Relaxed structures from a DFT study of these cases:
- C on O's site with added F near the interface of amorphous SiO2 on amorphous InGaZnO4
- C on O's site near the interface of amorphous SiO2 on amorphous InGaZnO4

They can include metastable forms and reference structures, such as a clean host or a free molecule. Learned potentials proposed many of the starting structures, and made any amorphous part.

A periodic cell (CGa20In20O149Si35Zn20), relaxed in r2SCAN:
245
Lattice="11 0 0 0 11 0 0 0 26.3236" pbc="T T T"
Si 9.32 10.066 0.111
O 4.745 10.274 0.063
O 7.628 9.965 0.178
O 9.783 0.535 0.438
O 6.734 1.874 0.386
O 1.538 7.458 0.509
Zn 8.838 2.123 0.599
O 4.649 3.726 0.559
Zn 0.452 5.753 0.572
Ga 6.276 0.147 0.722
O 2.16 2.487 0.727
O 2.09 10.421 0.796
In 5.409 5.783 0.897
O 9.548 5.994 0.977
O 6.669 7.439 1.142
O 9.997 9.021 1.179
In 8.657 7.535 1.917
Ga 0.893 8.701 1.899
Zn 2.983 3.868 1.975
In 1.863 0.985 2.188
O 9.031 3.189 2.183
O 1.031 4.692 2.178
O 6.034 10.778 2.478
O 4.291 5.392 2.629
Zn 4.568 9.38 2.65
O 2.64 8.447 2.829
Ga 10.664 3.581 2.872
O 5.995 2.825 3.109
O 10.899 7.446 3.065
O 0.703 10.243 3.13
O 3.471 10.914 3.312
O 0.459 2.008 3.375
O 3.136 2.522 3.438
Zn 7.845 2.445 3.477
Ga 5.551 4.495 3.72
Zn 3.623 6.974 3.699
O 8.171 8.534 3.685
O 7.005 5.624 3.893
Zn 0.742 5.876 3.872
Zn 7.374 10.267 3.857
In 5.001 1.206 3.966
O 8.556 0.78 4.221
O 5.094 8.205 4.156
Ga 2.209 9.831 4.164
O 10.3 4.508 4.497
In 10.629 0.565 4.669
O 2.377 6.053 4.827
Zn 6.82 7.424 4.776
In 9.978 8.147 4.807
Ga 2.525 2.175 5.155
O 6.107 10.885 5.235
O 1.752 0.521 5.417
O 4.751 4.533 5.37
In 8.324 4.91 5.402
O 7.263 3.081 5.515
O 2.687 8.991 5.703
O 10.7 9.775 5.761
O 4.233 1.853 5.916
O 8.637 6.916 5.863
Zn 4.969 9.343 5.885
O 0.249 6.974 6.131
O 1.805 3.524 6.244
Ga 3.11 4.923 6.157
In 7.91 1.21 6.345
O 10.09 1.819 6.319
Zn 10.813 3.626 6.294
Ga 1.949 7.515 6.56
Ga 5.57 3.405 6.653
O 6.233 7.983 6.715
O 3.264 6.405 7.239
O 8.222 10.392 7.245
O 9.405 4.728 7.293
In 2.018 10.44 7.28
O 6.552 4.873 7.5
Ga 9.966 6.593 7.467
O 6.123 1.776 7.592
Zn 5.297 6.491 7.622
Zn 10.045 9.763 7.608
O 4.238 10.091 7.601
Ga 4.495 0.913 7.693
O 3.956 3.856 7.781
Ga 7.489 8.787 7.807
O 1.672 8.52 8.227
O 2.745 1.256 8.279
Zn 10.342 1.623 8.334
O 9.179 8.086 8.279
Ga 2.375 3.049 8.431
O 0.321 10.935 8.434
O 8.46 2.228 8.461
Ga 7.902 4.058 8.575
O 0.534 3.208 8.784
O 0.302 6.092 8.751
O 4.729 7.397 9.245
Ga 6.776 1.51 9.402
O 6.857 9.301 9.464
In 2.102 6.847 9.554
O 5.043 0.68 9.688
Zn 4.78 4.411 9.684
Ga 10.703 4.63 9.681
In 4.769 9.468 9.785
O 6.547 3.384 9.869
O 8.872 4.948 9.926
Zn 0.936 9.709 10.018
C 4.124 6.305 10.063
O 3.145 3.207 10.232
O 2.869 10.168 10.675
O 7.661 0.756 10.842
In 8.354 9.656 10.849
O 10.293 10.443 10.807
In 3.275 1.186 10.863
O 1.364 8.142 11.184
O 0.496 4.983 11.331
O 6.686 6.931 11.341
O 9.79 2.602 11.387
Ga 8.134 5.934 11.386
Zn 1.989 3.791 11.628
In 7.733 2.707 11.713
Ga 4.963 6.718 11.748
O 9.288 7.337 11.726
Ga 10.597 0.988 11.782
O 1.326 1.736 11.877
O 4.735 8.66 12.056
O 5.76 2.557 12.384
In 0.261 6.944 12.471
O 7.828 4.583 12.643
Zn 10.367 3.936 12.689
In 2.719 9.029 12.73
O 7.64 9.547 12.794
O 3.632 1.145 12.989
O 4.598 5.573 13.213
O 9.972 0.145 13.375
O 2.276 6.835 13.379
Si 5.121 1.564 13.532
O 2.403 4.104 13.483
Zn 8.6 7.994 13.517
Ga 5.799 9.272 13.517
Zn 7.945 0.286 13.647
O 5.958 0.171 13.661
O 10.309 5.561 13.737
O 10.517 8.491 13.789
O 1.417 10.369 13.756
Si 3.096 5.527 13.93
In 1.871 1.892 14.007
In 6.129 4.153 13.984
O 8.204 2.153 14.051
O 10.841 2.695 14.142
Si 10.883 10.013 14.159
O 6.712 7.868 14.419
O 4.089 9.243 14.521
O 5.107 2.524 14.806
Si 9.462 2.59 15.008
Si 9.782 5.511 15.26
O 8.692 6.719 15.449
O 6.39 5.385 15.531
O 3.344 5.598 15.528
O 9.091 4.082 15.554
Si 7.038 6.818 15.627
O 10.434 10.183 15.717
O 2.112 2.011 15.979
Si 4.066 9.696 16.092
O 0.063 5.71 16.2
O 9.693 1.633 16.286
O 5.399 10.587 16.294
O 2.753 10.523 16.522
O 7.921 10.776 16.504
Si 9.513 0.078 16.69
Si 3.585 5.103 17.049
O 4.416 3.74 17.085
O 6.657 7.457 17.059
O 4.207 8.458 17.107
Si 2.48 1.006 17.158
Si 6.527 0.182 17.261
O 6.33 1.783 17.407
O 2.104 4.933 17.714
Si 0.599 5.519 17.695
Si 5.259 7.509 17.882
O 3.802 1.416 18.021
Si 4.981 2.522 17.953
O 4.467 6.112 17.971
O 1.282 0.953 18.242
O 9.94 10.783 18.211
O 0.587 7.011 18.332
O 10.586 4.562 18.527
O 6.466 10.536 18.747
Si 10.939 0.722 19.08
O 10.083 2.075 19.324
O 5.721 8.076 19.34
O 5.378 3.084 19.428
O 2.622 8.121 19.646
Si 10.342 3.586 19.79
Si 1.178 7.394 19.768
Si 5.877 9.599 19.917
O 3.126 3.991 20.418
O 4.362 9.973 20.378
O 0.307 0.044 20.49
O 0.186 8.407 20.544
O 1.372 6.037 20.613
O 0.658 3.526 20.712
Si 4.706 3.84 20.669
O 9.108 4.124 20.716
O 5.254 5.355 20.877
Si 3.352 8.835 20.911
Si 1.797 4.569 21.103
O 6.754 9.742 21.259
Si 0.631 9.739 21.368
O 4.065 7.66 21.79
O 2.2 9.592 21.757
O 4.951 2.996 22.026
Si 5.029 6.397 22.092
Si 8.821 3.95 22.297
O 6.505 6.942 22.417
O 7.531 3.024 22.54
O 1.965 4.685 22.697
O 10.836 9.835 22.749
O 6.074 0.808 22.847
O 8.921 8.026 22.85
Si 6.758 10.343 22.783
Si 6.099 2.406 22.989
O 10.155 3.387 23.009
O 8.553 5.391 23.059
O 8.334 10.591 23.12
Si 7.869 6.874 23.233
O 4.408 5.55 23.36
Si 9.442 9.465 23.426
O 6.085 9.35 23.845
Si 2.951 5.038 23.909
O 5.76 2.846 24.512
Si 10.579 3.407 24.578
O 2.376 6.323 24.726
O 0.753 2.324 24.814
O 2.985 3.677 24.801
O 7.585 6.922 24.838
O 9.699 9.395 25.009
O 3.005 0.905 25.122
O 2.826 9.065 25.071
O 10.917 4.902 25.157
O 9.148 3.139 25.333
Si 2.259 2.348 25.432
In 8.71 5.242 25.615
In 6.197 8.442 25.649
Si 2.748 7.557 25.71
Si 3.147 10.455 25.89
Si 5.948 3.188 26.079
O 4.304 7.279 26.198
O 6.877 4.53 26.282

A periodic cell (CGa20In20O149Si35Zn20), relaxed in r2SCAN:
245
Lattice="11 0 0 0 11 0 0 0 26.3236" pbc="T T T"
Si 9.303 10.078 0.112
O 7.609 9.969 0.178
O 4.687 10.27 0.179
O 6.702 1.878 0.378
O 9.749 0.546 0.466
O 1.529 7.45 0.541
Zn 8.809 2.139 0.632
O 4.624 3.74 0.57
Zn 0.447 5.749 0.596
Ga 6.263 0.153 0.742
O 2.129 2.498 0.754
O 2.014 10.419 0.824
In 5.407 5.789 0.924
O 9.547 5.992 1.022
O 6.693 7.43 1.163
O 9.987 9.027 1.174
Ga 0.871 8.736 1.912
Zn 2.978 3.877 1.993
In 8.68 7.543 1.973
In 1.827 1.003 2.218
O 9.028 3.188 2.223
O 1.02 4.707 2.22
O 6.056 10.812 2.507
Zn 4.551 9.423 2.61
O 4.292 5.404 2.656
O 2.592 8.47 2.845
Ga 10.648 3.6 2.926
O 6.007 2.854 3.139
O 10.854 7.486 3.114
O 0.678 10.276 3.171
O 3.455 10.933 3.308
O 0.465 2.041 3.45
O 3.148 2.54 3.458
Zn 7.854 2.463 3.542
Ga 5.559 4.52 3.749
Zn 3.594 7 3.686
O 8.167 8.542 3.743
Zn 0.714 5.909 3.892
Zn 7.369 10.286 3.915
In 4.998 1.223 3.97
O 7.015 5.654 3.951
O 5.064 8.237 4.106
Ga 2.2 9.849 4.184
O 8.562 0.79 4.275
O 10.268 4.548 4.541
In 10.633 0.566 4.728
O 2.358 6.092 4.843
Zn 6.765 7.458 4.757
In 9.962 8.175 4.891
Ga 2.537 2.194 5.173
O 6.062 10.894 5.255
O 1.782 0.538 5.446
O 4.761 4.572 5.399
O 7.273 3.09 5.549
In 8.287 4.964 5.504
O 2.715 8.997 5.716
O 10.806 9.766 5.828
O 4.254 1.886 5.944
Zn 4.917 9.358 5.871
O 8.635 6.975 6.012
Ga 3.107 4.948 6.156
O 0.232 6.974 6.199
O 1.817 3.544 6.257
Zn 10.816 3.655 6.312
In 7.918 1.224 6.407
O 10.099 1.842 6.354
Ga 1.939 7.532 6.569
Ga 5.571 3.398 6.667
O 6.184 7.981 6.678
O 8.287 10.287 7.013
O 3.235 6.408 7.269
In 2.034 10.451 7.302
O 9.405 4.73 7.352
O 6.584 4.876 7.501
Zn 5.293 6.48 7.619
Ga 9.961 6.614 7.561
O 4.237 10.11 7.623
Ga 4.529 0.923 7.729
O 6.149 1.784 7.654
Ga 7.473 8.8 7.725
Zn 10.059 9.789 7.67
O 3.979 3.879 7.792
O 1.658 8.529 8.243
O 2.777 1.274 8.323
Zn 10.373 1.649 8.355
Ga 2.4 3.073 8.429
O 9.132 8.114 8.44
O 8.471 2.175 8.509
O 0.352 10.971 8.457
Ga 7.926 4.029 8.598
O 0.565 3.23 8.764
O 0.276 6.106 8.84
O 4.724 7.416 9.222
O 6.879 9.453 9.357
Ga 6.79 1.502 9.541
In 2.125 6.85 9.558
O 5.059 0.688 9.74
Zn 4.835 4.423 9.666
Ga 10.745 4.588 9.749
In 4.804 9.484 9.786
O 6.57 3.414 9.88
O 8.904 4.889 9.986
Zn 0.917 9.67 10.024
C 4.16 6.307 10.063
O 3.186 3.211 10.228
In 8.42 9.021 10.718
O 2.879 10.116 10.66
O 10.16 10.286 10.674
In 3.197 1.161 10.818
O 7.713 0.892 11.03
O 6.784 7.025 11.079
O 1.362 8.115 11.193
O 9.867 2.636 11.329
O 0.652 4.971 11.333
Ga 8.136 5.908 11.388
Ga 10.485 0.886 11.588
Zn 2.334 4.016 11.659
Ga 5.078 6.771 11.695
O 9.333 7.278 11.706
O 1.264 1.515 11.803
In 7.794 2.871 11.766
O 4.783 8.658 12.029
O 5.742 2.622 12.387
In 0.311 6.895 12.496
O 7.619 9.407 12.635
Zn 10.729 3.792 12.674
O 7.653 4.72 12.687
In 2.753 9.027 12.702
O 3.636 1.131 12.931
Zn 7.916 0.303 13.034
O 9.969 0.078 13.238
O 4.649 5.709 13.214
O 2.301 6.959 13.433
O 5.983 0.164 13.542
Si 5.129 1.556 13.485
O 2.451 4.263 13.493
Ga 5.832 9.285 13.502
Zn 8.606 8.007 13.591
O 10.326 5.461 13.665
O 10.513 8.438 13.764
O 1.395 10.313 13.791
In 1.778 1.539 13.926
O 8.238 2.1 13.881
In 6.022 4.146 14.024
Si 3.152 5.662 13.953
Si 10.823 9.979 14.104
O 10.886 2.587 14.156
O 6.716 7.879 14.448
O 4.106 9.273 14.49
O 5.117 2.447 14.811
Si 9.434 2.507 14.91
Si 9.771 5.423 15.184
O 9.059 4.005 15.45
O 8.691 6.652 15.365
O 3.405 5.707 15.546
O 6.365 5.375 15.557
Si 7.043 6.793 15.631
O 10.331 10.15 15.64
O 2.17 1.923 15.847
Si 4.081 9.689 16.076
O 9.596 1.583 16.221
O 0.024 5.629 16.164
O 5.378 10.626 16.277
O 2.748 10.465 16.547
O 7.877 10.7 16.624
Si 9.454 0.038 16.664
O 4.408 3.761 17.044
Si 2.49 0.991 17.096
Si 3.6 5.14 17.051
O 6.715 7.414 17.087
O 4.274 8.432 17.058
Si 6.485 0.196 17.289
O 6.327 1.805 17.409
O 2.105 4.955 17.678
Si 0.575 5.478 17.661
Si 4.965 2.542 17.921
Si 5.301 7.499 17.886
O 3.793 1.431 17.971
O 4.487 6.113 18.006
O 1.276 1.023 18.163
O 9.995 10.753 18.154
O 0.517 6.969 18.302
O 10.602 4.498 18.513
O 6.342 10.589 18.79
Si 10.967 0.71 19.023
O 10.078 2.031 19.323
O 5.723 8.091 19.343
O 5.325 3.104 19.407
O 2.548 8.062 19.638
Si 1.087 7.363 19.747
Si 10.349 3.54 19.789
Si 5.798 9.61 19.94
O 0.387 0.018 20.413
O 3.117 4.087 20.436
O 4.267 9.925 20.385
O 0.099 8.398 20.502
O 1.242 6.019 20.623
O 0.664 3.482 20.72
Si 4.691 3.857 20.666
O 9.113 4.086 20.71
O 5.312 5.34 20.903
Si 3.279 8.766 20.909
Si 1.753 4.579 21.119
Si 0.582 9.716 21.329
O 6.657 9.758 21.298
O 4.02 7.599 21.772
O 2.124 9.487 21.781
O 4.918 2.987 22.01
Si 5.018 6.375 22.107
Si 8.8 3.941 22.289
O 7.503 3.02 22.533
O 6.463 6.973 22.474
O 1.921 4.702 22.716
O 10.747 9.889 22.68
Si 6.679 10.35 22.823
O 6.013 0.823 22.894
O 8.892 8.037 22.862
Si 6.064 2.422 22.992
O 10.125 3.385 23.029
O 8.527 5.394 23.021
Si 7.856 6.868 23.239
O 8.256 10.59 23.153
O 4.384 5.522 23.364
Si 9.396 9.488 23.419
Si 2.925 5.029 23.921
O 6.003 9.373 23.9
O 5.734 2.893 24.51
Si 10.549 3.408 24.597
O 0.719 2.32 24.841
O 2.952 3.663 24.808
O 2.376 6.314 24.759
O 7.596 6.911 24.851
O 9.699 9.436 24.999
O 2.81 9.062 25.115
O 2.976 0.897 25.17
O 10.894 4.903 25.179
O 9.12 3.148 25.359
Si 2.225 2.344 25.458
In 8.699 5.249 25.661
Si 2.74 7.549 25.744
In 6.207 8.424 25.672
Si 3.106 10.449 25.944
Si 5.921 3.2 26.084
O 4.301 7.282 26.232
O 6.862 4.532 26.311

A periodic cell (CGa20In20O149Si35Zn20, charge +3, net moment 1 μB), relaxed in r2SCAN:
245
Lattice="11 0 0 0 11 0 0 0 26.3236" pbc="T T T"
O 4.768 10.306 0.036
Si 9.344 10.139 0.144
O 7.676 10.105 0.213
Zn 0.49 5.744 0.43
O 6.708 1.908 0.506
O 1.601 7.444 0.528
O 9.92 0.601 0.615
Zn 8.767 2.186 0.639
O 4.59 3.712 0.647
O 2.041 2.446 0.722
O 2.012 10.348 0.742
Ga 6.23 0.172 0.798
O 9.571 6.001 0.845
In 5.386 5.792 0.898
O 6.631 7.585 1.223
O 10.045 9.075 1.158
In 0.881 0.856 1.572
In 8.81 7.504 1.884
Ga 1 8.698 1.899
Zn 2.899 3.744 2.027
O 1.035 4.763 2.092
O 9.049 3.305 2.167
O 6.183 10.664 2.552
O 4.412 5.55 2.705
Zn 5.981 8.698 2.685
O 2.665 8.602 2.836
Ga 10.696 3.663 2.857
O 10.88 7.496 3.028
O 0.696 10.275 3.147
O 0.51 2.049 3.218
O 5.881 2.82 3.217
Zn 7.805 2.64 3.449
O 3.363 0.608 3.533
Zn 3.709 7.19 3.587
O 8.097 8.458 3.587
Zn 0.819 5.948 3.723
Ga 5.548 4.539 3.821
Zn 7.79 10.313 3.889
O 2.915 3.533 4.004
O 7.09 5.565 3.975
Ga 2.431 10.053 3.996
In 5.337 0.99 4.088
O 8.647 0.979 4.06
O 5.256 8.144 4.351
O 10.446 4.577 4.493
In 10.707 0.656 4.625
O 2.394 6.314 4.796
In 9.994 8.222 4.782
Ga 2.733 1.92 4.855
Zn 6.911 7.296 5.04
O 6.469 10.73 5.334
O 1.663 0.558 5.508
O 7.362 3.03 5.494
In 8.438 4.864 5.458
O 4.891 4.712 5.574
Ga 3.038 4.75 5.552
O 2.841 9.145 5.623
O 9.798 10.043 5.686
O 4.357 1.804 5.882
O 8.72 6.92 5.858
Zn 5.1 9.345 6.037
O 10.192 1.893 6.25
O 0.308 7.334 6.176
In 8.08 1.109 6.266
Zn 10.992 3.68 6.264
Ga 2.145 7.545 6.389
O 1.937 3.618 6.515
Ga 5.752 3.365 6.673
O 6.202 7.888 6.987
O 9.599 4.764 7.277
O 3.243 6.267 7.31
In 2.167 10.491 7.288
Ga 10.053 6.668 7.437
O 6.779 4.796 7.478
O 6.352 1.663 7.551
Zn 5.272 6.185 7.584
Zn 9.909 9.841 7.646
O 4.384 10.248 7.701
Ga 4.56 1.157 7.798
O 7.993 10.58 7.93
O 4.382 3.373 8.054
O 1.912 8.581 8.134
Ga 7.423 8.73 8.097
Zn 10.643 1.651 8.232
O 2.689 1.31 8.349
Ga 2.481 3.199 8.3
O 9.181 8.113 8.3
O 8.773 2.205 8.389
O 0.353 10.836 8.382
Ga 8.079 3.972 8.563
O 0.424 6.135 8.695
O 0.665 3.202 8.935
Ga 7.375 1.132 9.097
In 2.3 6.884 9.252
Ga 10.809 4.69 9.614
O 4.519 6.609 9.642
O 4.951 0.936 9.783
O 6.701 8.89 9.809
O 6.91 3.092 9.851
O 8.992 4.968 9.86
Zn 0.891 9.505 9.934
In 4.821 9.791 9.861
Zn 5.047 3.169 9.977
O 3.119 3.35 10.279
O 6.45 5.967 10.345
In 2.92 1.222 10.6
C 5.298 6.396 10.645
O 2.801 10.154 10.644
O 7.673 0.461 10.795
O 10.334 10.241 10.88
O 1.525 7.883 10.959
In 8.357 9.456 11.091
Ga 8.099 5.769 11.279
O 9.697 2.469 11.389
O 0.413 4.968 11.377
Zn 1.812 3.686 11.629
Ga 10.513 0.877 11.733
In 7.678 2.419 11.694
O 8.855 7.374 11.665
O 1.229 1.671 11.849
O 4.711 8.736 12.117
O 5.682 2.46 12.281
In 0.659 6.849 12.491
Ga 4.71 6.806 12.547
Zn 10.108 3.986 12.609
O 7.914 4.461 12.573
In 2.903 9.747 12.764
O 3.537 0.906 12.856
O 2.775 6.49 13.109
O 7.68 9.363 13.24
O 4.739 5.029 13.282
O 9.846 0.102 13.374
Si 5.002 1.436 13.386
O 5.959 0.124 13.517
O 2.329 3.854 13.492
Zn 8.868 7.859 13.564
O 10.748 8.491 13.623
Ga 5.798 9.245 13.604
O 10.332 5.703 13.7
Si 3.238 5.109 13.942
O 1.333 10.593 13.873
O 10.726 2.737 14.037
O 6.055 7.338 14.022
Zn 7.885 0.19 14.058
In 1.735 1.838 14.052
In 6.329 3.777 14.134
Si 10.831 10.028 14.142
O 8.06 2.169 14.169
O 4.053 9.325 14.564
O 4.937 2.326 14.705
Si 9.431 2.627 14.995
O 8.435 6.724 15.138
Si 9.69 5.593 15.189
Si 6.748 6.637 15.38
O 9.059 4.138 15.484
O 3.277 5.469 15.499
O 6.397 5.126 15.605
O 10.289 10.078 15.678
O 2.029 2.114 16.009
Si 3.988 9.789 16.142
O 9.757 1.63 16.218
O 10.829 5.909 16.252
O 5.375 10.61 16.285
O 7.872 10.905 16.373
O 2.674 10.637 16.479
Si 9.487 0.092 16.661
O 6.392 7.527 16.67
Si 3.473 5.087 17.066
Si 6.491 0.25 17.241
Si 2.396 1.094 17.182
O 4.311 3.733 17.151
O 4.051 8.56 17.162
O 6.252 1.839 17.392
O 1.961 4.997 17.66
Si 0.456 5.597 17.712
Si 5.164 7.555 17.762
O 4.383 6.156 17.881
Si 4.906 2.531 18.02
O 3.732 1.419 18.06
O 1.183 1.007 18.24
O 9.862 10.82 18.186
O 0.496 7.061 18.384
O 10.472 4.596 18.52
O 6.53 10.569 18.698
Si 10.848 0.768 19.09
O 5.821 8.085 19.153
O 9.976 2.113 19.325
O 5.333 3.063 19.49
O 2.6 8.09 19.648
Si 10.255 3.625 19.799
Si 1.14 7.409 19.808
Si 5.915 9.582 19.827
O 4.385 9.934 20.239
O 3.079 4.01 20.408
O 0.227 0.075 20.485
O 1.314 6.045 20.642
O 0.179 8.443 20.585
O 0.594 3.545 20.687
Si 4.652 3.852 20.712
O 9.04 4.18 20.745
O 5.217 5.367 20.882
Si 3.358 8.857 20.862
Si 1.743 4.57 21.103
O 6.751 9.726 21.196
Si 0.64 9.791 21.363
O 2.23 9.681 21.683
O 4.096 7.712 21.765
O 4.867 3.035 22.094
Si 5.019 6.423 22.09
Si 8.762 3.991 22.324
O 6.508 6.937 22.429
O 7.44 3.124 22.603
O 1.933 4.652 22.702
Si 6.779 10.379 22.701
O 6.074 0.836 22.77
O 10.883 9.865 22.769
Si 6.038 2.421 23.019
O 10.088 3.358 22.994
O 8.923 8.072 22.959
O 8.359 10.648 23.007
O 8.551 5.429 23.155
Si 7.845 6.929 23.291
O 4.37 5.587 23.355
Si 9.461 9.55 23.412
O 6.147 9.391 23.796
Si 2.925 5.04 23.896
Si 10.556 3.358 24.545
O 5.706 2.76 24.583
O 2.345 6.316 24.735
O 0.738 2.277 24.784
O 2.97 3.69 24.821
O 7.516 6.961 24.898
O 9.726 9.63 25.001
O 10.899 4.852 25.101
O 2.885 9.058 25.061
O 2.993 0.906 25.154
O 9.136 3.079 25.334
Si 2.244 2.355 25.417
In 8.67 5.198 25.538
In 6.146 8.518 25.604
Si 2.779 7.551 25.693
Si 3.157 10.449 25.896
Si 5.879 3.177 26.134
O 4.35 7.262 26.14
O 6.818 4.534 26.283

A periodic cell (CGa20In20O149Si35Zn20, charge +4), relaxed in r2SCAN:
245
Lattice="11 0 0 0 11 0 0 0 26.3236" pbc="T T T"
Si 9.342 10.097 0.144
O 4.768 10.27 0.054
O 7.673 10.067 0.214
Zn 0.493 5.71 0.421
O 6.707 1.883 0.525
O 1.611 7.403 0.541
O 9.911 0.557 0.638
Zn 8.777 2.163 0.647
O 2.011 2.386 0.705
O 4.584 3.689 0.662
Ga 6.237 0.141 0.801
O 2.02 10.281 0.772
In 5.403 5.779 0.901
O 9.574 5.968 0.851
O 6.646 7.566 1.24
O 10.05 9.03 1.156
In 0.869 0.794 1.571
Zn 2.929 3.69 1.936
In 8.818 7.464 1.907
Ga 1.011 8.658 1.892
O 1.099 4.753 2.096
O 9.125 3.272 2.178
O 6.216 10.655 2.566
O 4.493 5.533 2.744
Zn 6.025 8.69 2.698
Ga 10.771 3.646 2.864
O 2.634 8.498 2.909
O 10.902 7.453 3.04
O 0.557 2.006 3.229
O 5.943 2.812 3.235
O 0.687 10.218 3.171
O 3.392 0.479 3.493
Zn 7.864 2.658 3.458
Zn 3.784 7.154 3.63
O 8.145 8.464 3.608
Zn 0.914 5.958 3.727
Ga 5.683 4.55 3.821
O 2.89 3.409 3.918
Zn 7.806 10.307 3.931
O 7.184 5.619 3.992
Ga 2.418 9.965 4.035
In 5.356 0.98 4.084
O 8.649 0.989 4.099
O 5.298 8.158 4.375
O 10.531 4.591 4.492
In 10.701 0.662 4.638
Ga 2.717 1.777 4.729
In 10.079 8.253 4.778
O 2.492 6.243 4.884
Zn 6.969 7.337 5.082
Ga 3.098 4.565 5.378
O 6.485 10.754 5.356
O 1.65 0.482 5.487
O 7.44 3.143 5.5
O 4.922 4.661 5.529
In 8.557 4.931 5.464
O 2.876 9.118 5.701
O 9.813 10.052 5.698
O 4.266 1.73 5.83
O 8.811 6.976 5.887
Zn 5.109 9.369 6.053
O 10.222 1.964 6.237
O 0.408 7.379 6.209
In 8.097 1.198 6.265
Zn 0.053 3.736 6.28
Ga 2.246 7.488 6.429
O 1.97 3.77 6.575
Ga 5.848 3.519 6.73
O 6.28 7.962 6.998
O 9.701 4.856 7.327
In 2.177 10.544 7.323
O 6.364 1.77 7.486
O 6.864 4.921 7.499
Ga 10.123 6.778 7.468
O 3.387 6.618 7.633
Ga 4.558 1.256 7.721
Zn 9.951 9.961 7.655
O 4.406 10.313 7.705
Zn 5.432 6.369 7.931
O 8.004 10.692 7.926
O 4.419 3.407 8.033
Ga 7.488 8.851 8.069
Zn 10.643 1.795 8.246
Ga 2.51 3.274 8.317
O 9.233 8.23 8.305
O 1.741 8.768 8.319
O 0.343 0.017 8.373
O 2.708 1.38 8.352
O 8.765 2.291 8.379
Ga 8.128 4.052 8.572
O 0.447 6.311 8.817
O 0.68 3.329 8.953
Ga 7.337 1.233 9.089
In 2.281 7.112 9.409
Ga 10.804 4.812 9.619
O 5.041 1.039 9.713
O 6.719 8.944 9.776
In 4.91 9.927 9.814
O 6.925 3.204 9.853
O 8.965 5.111 9.859
Zn 0.831 9.629 9.905
Zn 5.057 3.215 9.999
C 5.272 6.331 10.012
O 3.128 3.383 10.266
O 4.095 6.512 10.531
In 2.952 1.267 10.599
O 2.935 10.209 10.562
O 7.664 0.519 10.774
O 10.3 10.306 10.852
O 6.145 6.246 10.966
In 8.338 9.516 11.125
O 1.576 8.13 11.222
Ga 8.04 5.844 11.288
O 9.686 2.538 11.352
O 0.422 5.054 11.382
Zn 1.78 3.713 11.591
Ga 10.485 0.937 11.724
In 7.67 2.461 11.704
O 8.815 7.439 11.664
O 1.21 1.702 11.787
O 4.737 8.656 12.074
O 5.646 2.482 12.221
O 7.874 4.51 12.549
Ga 4.693 6.813 12.543
Zn 10.103 4.026 12.6
In 0.635 6.881 12.576
In 2.814 9.597 12.623
O 3.505 0.913 12.784
O 4.678 5.064 13.196
O 2.701 6.521 13.182
O 7.635 9.386 13.236
O 9.8 0.119 13.333
Si 4.961 1.447 13.323
O 5.916 0.135 13.448
O 2.3 3.854 13.453
Zn 8.8 7.875 13.585
O 10.673 8.502 13.634
Ga 5.745 9.256 13.591
O 10.28 5.715 13.699
O 1.303 10.572 13.75
Si 3.189 5.114 13.928
In 1.738 1.817 13.999
O 10.698 2.728 13.998
O 6.024 7.358 14.043
Zn 7.825 0.201 14.077
O 8.025 2.182 14.1
In 6.278 3.802 14.093
Si 10.799 10.052 14.1
O 3.979 9.324 14.474
O 4.895 2.343 14.64
Si 9.394 2.63 14.951
O 8.395 6.727 15.148
Si 9.643 5.592 15.193
O 9.007 4.134 15.442
Si 6.708 6.639 15.392
O 3.287 5.407 15.489
O 6.344 5.125 15.575
O 10.294 10.129 15.645
O 2.003 2.084 15.958
Si 3.935 9.755 16.07
O 9.684 1.645 16.188
O 10.79 5.881 16.249
O 5.344 10.554 16.208
O 7.835 10.883 16.318
O 2.63 10.608 16.42
Si 9.45 0.102 16.632
O 6.363 7.5 16.699
Si 2.353 1.06 17.137
Si 3.445 5.042 17.064
O 4.004 8.516 17.081
Si 6.441 0.199 17.195
O 4.291 3.696 17.162
O 6.199 1.785 17.358
O 1.924 4.94 17.629
Si 0.428 5.561 17.707
Si 5.101 7.534 17.753
O 4.327 6.132 17.877
O 3.686 1.37 18.025
Si 4.867 2.477 18.018
O 1.127 0.979 18.178
O 9.8 10.818 18.158
O 0.495 7.025 18.372
O 10.439 4.571 18.519
O 6.478 10.516 18.649
Si 10.814 0.74 19.065
O 5.735 8.066 19.151
O 9.955 2.087 19.325
O 5.296 2.987 19.495
O 2.586 8.076 19.634
Si 10.226 3.599 19.8
Si 1.134 7.376 19.798
Si 5.87 9.563 19.816
O 4.352 9.929 20.254
O 0.218 0.026 20.44
O 3.054 3.952 20.414
O 1.327 6.015 20.632
O 0.16 8.397 20.577
O 0.563 3.527 20.691
Si 4.628 3.799 20.713
O 9.009 4.149 20.749
O 5.19 5.318 20.872
Si 3.336 8.831 20.862
Si 1.726 4.536 21.104
O 6.726 9.716 21.175
Si 0.615 9.753 21.343
O 2.2 9.639 21.687
O 4.08 7.676 21.752
O 4.847 3 22.106
Si 4.998 6.382 22.075
Si 8.738 3.957 22.327
O 6.49 6.891 22.419
O 7.42 3.089 22.615
O 1.911 4.62 22.706
O 10.848 9.846 22.743
Si 6.751 10.345 22.692
O 6.046 0.801 22.79
Si 6.019 2.387 23.029
O 10.066 3.325 22.995
O 8.9 8.038 22.97
O 8.327 10.612 23.012
O 8.534 5.393 23.169
O 4.352 5.551 23.349
Si 7.821 6.893 23.289
Si 9.439 9.522 23.405
O 6.119 9.345 23.781
Si 2.916 4.989 23.894
Si 10.54 3.317 24.54
O 5.694 2.732 24.599
O 0.715 2.225 24.769
O 2.958 3.629 24.815
O 2.349 6.251 24.769
O 7.49 6.922 24.901
O 9.724 9.609 24.996
O 10.892 4.806 25.109
O 2.887 9.009 25.072
O 2.969 0.844 25.16
O 9.121 3.046 25.339
Si 2.219 2.296 25.396
In 8.668 5.173 25.534
In 6.149 8.493 25.597
Si 2.785 7.502 25.701
Si 3.156 10.396 25.909
Si 5.878 3.147 26.146
O 4.358 7.232 26.155
O 6.82 4.5 26.312
